r2SCAN+D4 predicts that SiTe [Cmc2₁] has a density of 4.46 g/cm³ and an E_compound − E_competing phases of 63 meV atom⁻¹.

r2SCANh gives ilmenite AgSbO3 [R-3] an electronic part of the relative permittivity (ε_el) of 3.99, a lowest optical phonon frequency ω_opt(Γ) of 75 1/cm and an ω_max(Γ) with LO–TO splitting of 678 1/cm.

r2SCAN predicts that Ti₃Si₂ [P4/mbm] has a K_0 of 153 GPa.

r2SCAN gives HfGeO₄ [I4₁/amd] an electronic contribution to the dielectric constant from r2SCAN of 4.00.

r2SCAN gives a (101) slab of ScV₂Al₄ [I4/mmm] a surface energy γ of 1.9 J m⁻².

r2SCAN+U predicts that ilmenite-type CuVO3 [R-3] has a calculated minimum vertical gap between the valence and conduction bands of 1.13 eV.

Boltzmann equation in the hybrid HSE06 gives Cu₂GaBS₄ [I4̄] a coherence fraction κ_C/κ_L at 300 K (HSE06, BTE) of 1.97 %, a κ_L,max/κ_L,min at 300 K (HSE06, BTE) of 1.05, a lowest principal lattice thermal conductivity κ_lat at T = 300 K with the HSE06 hybrid functional of 5.83 W/(m K), a mode-averaged relative phonon linewidth ⟨Γ/ω⟩ (HSE06 + BTE, 300 K) of 1.99 % and an average lattice thermal conductivity at 300 K from the Boltzmann transport equation (HSE06) of 5.94 W/(m K).

AMSET without the carriers' screening of phonons (r2SCAN's bands fitted to HSE06's, with spin-orbit coupling) predicts that Zn2InGaO5 [P63/mmc] has an AMSET electron drift mobility at T = 600 K of 42 cm²/(V s), a maximum n-type power factor at 600 K (AMSET) of 2.5 μW/(cm K²), an AMSET thermopower at n = 10¹⁹ cm⁻³ and T = 600 K of -196 uV/K, a ZT at optimal n-type doping (T = 600 K, assumed κ_L) of 0.12, an AMSET-calculated n-type mobility at 600 K along the axis with the second-highest mobility of 42 cm²/(V s) and a Fröhlich scattering rate for electrons in the pristine material at 600 K of 152.8 per ps.

r2SCAN+rVV10 predicts that ZnGaAlS₄ [I4̄] has an elastic shear modulus of 32 GPa and a Young's modulus (Y) of 80 GPa.

r2SCAN gives Nd₂Rh₃Pb₅ [Cmc2₁] a density of 11.57 g/cm³, an E_compound − E_competing phases of -13 meV atom⁻¹ and a density of states at the Fermi level of 0.55 per eV per atom.

rev-vdW-DF2 gives LuBiTe₃ [R3m] a net magnetic moment μ of 0.0 Bohr magnetons per atom.

r2SCAN+rVV10 predicts that stannite Cu₂HgSnTe₄ has a V/N of 30 Å³ per atom.